DFT results

[AM05] ScBiAu2O4 [P-3m1]: average volume per atom = 16 Å3/atom
[PET-OMAD-S (machine-learned potential)] Mo2Ti [Fmmm], +1% uniaxial strain along [010]: average volume per atom = 15 Å3/atom